DFT results

| compound | space group | case | functional | remark | weakest principal silicon-29 hyperfine coupling [MHz] | ²⁹Si hyperfine parameter A_2 (principal values ordered by magnitude) [MHz] | ²⁹Si principal hyperfine coupling constant of largest magnitude [MHz] |
|---|---|---|---|---|---|---|---|
| 4H-SiC | - | P_{Si}–V_{Si} center, 4H polytype, charge -1, spin 1, on the hexagonal site of Si and the quasi-cubic site of Si, about Cs symmetry, nucleus: Si with 4 C at 1.83 to 1.92 Å, 1.83 Å from the atom with the most spin, mean of 2 alike | HSE06 | the isotropic part lacks core polarization | 10.8 | 12.7 | 13.5 |
| diamond cubic Si | No. 227 | Co_{Si}, charge -1, spin 1, about Cs symmetry, nucleus: Si with 4 Si at 2.33 to 2.36 Å, 3.89 Å from the atom with the most spin, mean of 4 alike | HSE06 | the isotropic part lacks core polarization | -6.74 | -7.03 | -9.94 |